Simulation summary

r2SCAN on r2SCAN+rVV10 geometries predicts that a surface Hf atom (bonded to 5 O, and to Cl of the adsorbate; 0.8 Å below the adsorbate-free surface's top heavy atom) beside the adsorbed product of the step TiCl3* → TiCl2* + Cl* (earlier: TiCl4 dissociates at its bond to Cl) on clean m-HfO$_{2}$($\bar{1}$11) (coverage 0.76 × 10¹⁴ cm⁻²) (remark: the product may have lower forms) has a Bader charge on Hf in the ground state of 2.59 e and a final-state Bader charge of Hf, including the core-hole charge of 2.73 e.

r2SCAN on r2SCAN+rVV10 geometries gives a Hf atom (bonded to 4 Cl, and to O of the surface) of intact adsorbed HfCl4 on Si$_{0.5}$Ge$_{0.5}$(100) with OH and H coadsorbed at the Si and Ge sites, respectively, of every dimer, on alternate sides of the row (coverage 0.82 × 10¹⁴ cm⁻²) (remark: one random arrangement of the alloy) a Bader charge on Hf in the ground state of 2.39 e.

r2SCAN meta-GGA gives the Hf–Hf complex (HfZr–HfZr) in m-zirconium dioxide (charge 0, atom: Hf with 7 O at 2.04 to 2.25 Å, part of the defect) a ground-state Bader charge of Hf of 2.65 e.

r2SCAN meta-GGA gives the N–Hf complex (N$_{i}$–Hf$_{Al}$) in 2H-aluminum nitride (charge -2, atom: Hf with 5 N at 2.07 to 2.12 Å, part of the defect) a ground-state Bader charge of Hf of 2.20 e.

r2SCAN meta-GGA gives Hf migration by the vacancy mechanism in Pd2Si (P-62m) (on Pd's site, paired with a vacancy of Pd) a hafnium Bader net charge in the minimum-energy state of 1.79 e, a m_Hf, lowest-energy state of 0 Bohr magnetons, a relaxation volume in the lowest-energy state of -0.3 Å³, a minimum Hf-Pd distance in the ground state of 2.80 Å and a minimum Hf-Si distance in the ground state of 2.81 Å.

r2SCAN meta-GGA gives Hf diffusing by the vacancy mechanism in dinickel silicide (Ni$_{2}$Si) (Pnma, No. 62) (at a Ni lattice site with a paired Ni vacancy, cell axes ordered b < a < c) a Bader charge on Hf at the saddle point of 1.54 e, a m_Hf at the TS of 0 Bohr magnetons, a V$_{rel}$ (saddle point) of 9.6 Å³, a shortest Hf-Ni interatomic distance at the saddle point of 2.46 Å and a shortest Hf-Si interatomic distance at the saddle point of 2.48 Å.

r2SCAN meta-GGA gives Hf on Zr's site in ZrN (Fm-3m) a Bader charge on Hf of 2.13 e, a μ(Hf) of 0 Bohr magnetons, a relaxation volume of -0.9 Å³ and a nearest Hf–N separation of 2.26 Å.

r2SCAN meta-GGA gives Hf substituting for Mo in amorphous MoN (averaged over sites) (remark: a learned potential made the glass) a Bader charge of Hf of 2.01 e, a Bader region volume of the Hf atom of 11.2 Å³, a Hf magmom of 0 Bohr magnetons and a distance from Hf to its nearest neighbor of 2.08 Å.